Calculations on the (010) surface of Ga2Al3 [C2/m] (10.3 Å film) with PBE yield a surface energy per unit area of 0.76 J/m².
Calculations on C1 Ti1 Zr1 (11-20) [R3m] (8.0-Å-thick slab) with LDA (remark: doubtful: it includes the strain energy of another functional's geometry) yield a surface energy per unit area of 2.87 J/m².
Calculations on Pd2 Rh1 (0001) [P-3m1] (20.2-Å-thick slab) with MACE-MPA-0 (machine-learned potential) yield a surface energy per unit area of 1.32 J/m².
Calculations on gallium antimonide (100) [I-4m2] (16.4-Å-thick slab) with PBE yield a surface energy per unit area of 0.35 J/m².
With PBEsol, we obtain for C1 Nb1 Ti1 (11-20) [P3m1] (6.1-Å-thick slab) a surface energy per unit area of 3.07 J/m².
Calculations on Br1 Cl1 Rb2 (110) [P4/mmm] (14.5-Å-thick slab) with r2SCAN (remark: doubtful: it includes the strain energy of another functional's geometry) yield a surface energy per unit area of 0.20 J/m².
Calculations on hexagonal lanthanum chloride (0001) (6.5-Å-thick slab) with PET-OMat-S (machine-learned potential) yield a surface energy per unit area of 0.34 J/m².
Calculations on As2 Cu2 Sr1 (101) [I4/mmm] (7.7-Å-thick slab) with PET-MAD-S 1.6 (machine-learned potential) yield a surface energy per unit area of 0.73 J/m².